Crystal  Space group  Case  Theory  Result
tetragonal ordered Sn0.8Ge0.2Se  #79  Pb at the Ge position, 1/4 substitution  HSE06 hybrid DFT  energy of substitution -0.9 eV
orthorhombic Ba2MgAs2  #72  Te at the As position, 1/12 substitution  HSE06 hybrid DFT  calculated widest gap in the density of states around EF 1.305 eV; calculated HOMO-LUMO energy gap ΔEHL 0.000 eV
monoclinic Ba2YZrO6  #12  S at the O position (5-fold site), 1/18 substitution  OFR2  density of states within about 0.4 eV of the Fermi energy 0.850 states/eV per atom
hexagonal Ti2Co3Ge(10-10)  #194  d_slab = 8.3 Å  DFT-LDA  density of states within about 0.2 eV of the Fermi energy 1.235 states/eV per atom